DFT results

Calculations on C54 TiGe2 in Fddd with MS2 yield a density of states within about 0.4 eV of the Fermi level of 0.360 states/eV per atom. With DFT-PBEsol, we obtain for cadmium zinc oxide (CdZn2O3) in Imm2, No. 44 (remark: doubtful: the gap is so narrow that the bands may be crossed or inverted) a computed band gap of 0.1 eV. Calculations on the point defect Te_As in ordered AlAs0.5Sb0.5 in P-4m2, No. 115 (1 out of 8) with DFT-PBEsol yield a lattice constant a of 4.234 Å, a lattice constant c of 5.885 Å, a mean distance from the doped site to its 4 nearest neighbours of 2.751 Å and a change in volume per atom of 1.433 %. With DFT-PBE, we obtain for a Si2CGe(100) slab in Pmn21, No. 31 (6.8-Å-thick slab) an electron affinity of 4.6 eV.